La2HfRh4Pb3 (space group P-4m2) / PET-MAD-S 1.6 (machine-learned potential) / lowest q = 0 optical phonon frequency ν_opt (minus sign if imaginary): 18.51 cm^-1
Cd2ZnS2Te (space group P3m1), under uniaxial strain of -0.75% in the [1-100] direction / HSE12s / computed direct band gap: 0.518 eV
Sr2FeTaO6 (space group P4/mmm) / GGA-PBEsol / net magnetic moment μ: 0.4 Bohr magnetons per atom
ZrGe2S3Se3 (space group Cm) / rev-vdW-DF2 / near-Fermi-level density of states (DOS, window half-width ≈ 0.2 eV): 0.206 states/eV per atom